Calculated properties

When Hg1 Ti1 (space group Pmma, #51) is calculated with r2SCAN+SOC, the density of electronic states g(E) within roughly 0.2 eV on either side of the Fermi level is 0.488 states/eV per atom, the largest on-site spin moment is 1.080 μ_B and the largest single-atom μ$_{orb}$ (magnitude) is 0.016 μ_B.
We ran SCAN on Au1 Ni1 Pd1 Sn2 (space group P3m1, #156) and found that its density of electronic states g(E) within roughly 0.2 eV on either side of the Fermi level is 0.379 states/eV per atom.